Crystal & Space group & Theory & Tuned share of exact exchange at short range [%] & Spread of the Wannier function that it's tuned on [Å²] \\
\hline
ReTeS & F-43m & an optimally tuned hybrid (PBE-based) & 18.6 & 3.60 \\
orthorhombic AsCuK$_2$ & Cmcm & an optimally tuned hybrid (PBE-based) & 30.3 & 3.70 \\
BaSr2BiI3 & P3121 & an optimally tuned hybrid (PBE-based) & 36.8 & 5.00 \\
NaSc8(NH)(NH2)3F20 & Pm & an optimally tuned hybrid (PBE-based) & 30.1 & 2.01 \\
triclinic Ge$_7$O$_{27}$Si$_5$Sr$_3$ & P1 & an optimally tuned hybrid (PBE-based) & 28.7 & 0.87 \\
orthorhombic barium copper tin sulfide (BaCu$_2$SnS$_4$) & C222$_1$ & an optimally tuned hybrid (PBE-based) & 28.3 & 0.73 \\
CsCu2VSe4 & Ama2 & an optimally tuned hybrid (PBE-based) & 24.4 & 2.72 \\
InAl3S4 & P63/mmc & an optimally tuned hybrid (PBE-based) & 33.6 & 2.26 \\
wolframite-type indium orthovanadate & P2/c & an optimally tuned hybrid (PBE-based) & 17.9 & 1.21 \\
monoclinic ordered Mg$_{0.5}$Cd$_{0.5}$Te$_{0.25}$Se$_{0.75}$ & C2 & an optimally tuned hybrid (PBE-based) & 40.7 & 2.94 \\
monoclinic ordered Ta$_{0.75}$Nb$_{0.25}$O$_5$As & P2$_1$ & an optimally tuned hybrid (PBE-based) & 29.4 & 1.71 \\
cubic O$_3$PaRb & Pm$\bar{3}$m & an optimally tuned hybrid (PBE-based) & 23.2 & 1.34 \\
monoclinic BiF$_8$Ga & C2/m & an optimally tuned hybrid (PBE-based) & 36.7 & 0.57 \\
Li4GeSe4 & Pnma & an optimally tuned hybrid (PBE-based) & 38.8 & 2.18 \\
monoclinic Ga$_2$GeO$_5$ & C2/c & an optimally tuned hybrid (PBE-based) & 27.5 & 0.91 \\
tetragonal cadmium diarsenide (CdAs$_2$) & I4$_1$22 & an optimally tuned hybrid (PBE-based) & 22.4 & 4.38 \\